Simulation summary

Within ωB97X-D3(BJ), the gas-phase protolysis Cu(acac)2 + HCl → Cu(acac)Cl + Hacac (Hacac: acetylacetone (enol), acac: acetylacetonate) is found to have a molar activation entropy from infinitely separated reactants along the doublet reaction path at 1 bar and 298 K of -133.4 J/(mol K) and a ΔZPE‡ (doublet, relative to separated reactants) of 11.1 kJ/mol.
the formation of WO₂Cl and CH₃Cl from WO₂Cl₂ and CH₃ via gas-phase abstraction was studied in ωB97X-D3(BJ), where its molar activation entropy from infinitely separated reactants along the doublet reaction path at 1 bar and 298 K equals -122.5 J/(mol K) and its ΔZPE‡ (doublet, relative to separated reactants) equals 11.5 kJ/mol.
the gas-phase reaction Hf(CH3O)3Cp + C6H5OH → Hf(OC6H5)(CH3O)3 + CpH (second reactant: a molecular model of a phenolic hydroxyl; surface modeled: an oxidised carbon mask, or a resist) was studied in ωB97X-D3(BJ), where its activation entropy ΔS‡ at 298 K and 1 bar for the singlet pathway from isolated reactants equals -194.0 J/(mol K) and its vibrational zero-point component of Δ‡H on the singlet PES referenced to the separated reactants equals -11.6 kJ/mol.
Within ωB97X-D3(BJ), the gas-phase protolysis SiCl(CH3)3 + N2H4 → SiCl(CH3)2(NHNH2) + CH4 is found to have an activation entropy ΔS‡ at 298 K and 1 bar for the singlet pathway from isolated reactants of -169.1 J/(mol K) and a vibrational zero-point component of Δ‡H on the singlet PES referenced to the separated reactants of -4.7 kJ/mol.
Within ωB97X-D3(BJ), the homogeneous gas reaction in which GeH₄ and SiH₂Cl₂ swap ligands to yield GeH₃Cl and SiH₃Cl is found to have an activation entropy ΔS‡ at 298 K and 1 bar for the singlet pathway from isolated reactants of -128.7 J/(mol K) and a vibrational zero-point component of Δ‡H on the singlet PES referenced to the separated reactants of 5.6 kJ/mol.
the homogeneous gas reaction in which MoO₂Br₂ and Zn(C₂H₅)₂ swap ligands to yield MoO₂(C₂H₅)Br and Zn(C₂H₅)Br was studied in ωB97X-D3(BJ), where its activation entropy ΔS‡ at 298 K and 1 bar for the singlet pathway from isolated reactants equals -192.0 J/(mol K) and its vibrational zero-point component of Δ‡H on the singlet PES referenced to the separated reactants equals 3.2 kJ/mol.
the gas-phase silylation Ru(CH3)Cp(CO)2 + SiH4 → Ru(SiH3)(CH3)(CO)2 + CpH was studied in ωB97X-D3(BJ), where its activation entropy ΔS‡ at 298 K and 1 bar for the singlet pathway from isolated reactants equals -133.8 J/(mol K) and its vibrational zero-point component of Δ‡H on the singlet PES referenced to the separated reactants equals -0.5 kJ/mol.
the gas-phase reaction Si(CH3)3(N(CH3)2) + Si(OH)(NH2)3 → Si(CH3)3(OSi(NH2)3) + HN(CH3)2 (second reactant: a molecular model of a silanol on nitride; surface modeled: silicon nitride) was studied in ωB97X-D3(BJ), where its activation entropy ΔS‡ at 298 K and 1 bar for the singlet pathway from isolated reactants equals -213.0 J/(mol K) and its vibrational zero-point component of Δ‡H on the singlet PES referenced to the separated reactants equals 9.6 kJ/mol.